First-principles data

kesterite SnZnAg2S4 by the Wannier-Mott model (on r²SCAN's masses and permittivity) (remark: by the Wannier-Mott model) => calculated binding energy of the exciton associated with the optical gap 0.03 eV
rhombohedral Zn2SrOTe2 (R3m, No. 160) by the Wannier-Mott model (on r²SCAN's masses and permittivity) (remark: by the Wannier-Mott model) => calculated binding energy of the exciton associated with the optical gap 0.04 eV
cubic ZnLu2S4 (Fd-3m, No. 227) by the Wannier-Mott model (on r²SCAN's masses and permittivity) (remark: by the Wannier-Mott model) => calculated binding energy of the exciton associated with the optical gap 0.06 eV